DFT results

We ran DFT-r2SCAN on Cu6Au2Zn [C2/m] and found that its ΔEf is 0.0 eV atom⁻¹.